First-principles data

Crystal  Space group  System  Theory  Remark  A_iso(¹⁷⁷Hf) [MHz]  Dipolar ¹⁷⁷Hf hyperfine coupling constant T (A∥ = a_iso + 2T) [MHz]
HfO2  Pca21  W on Hf's site, charge -1, spin 3/2, about C1 symmetry, nucleus: Hf with 7 O at 2.05 to 2.22 Å, 3.4 Å from the atom with the most spin  HSE06  hardly checked against measurements for such a metal; the electron may be partly the host's own; the isotropic part lacks core polarization  8.91  -0.22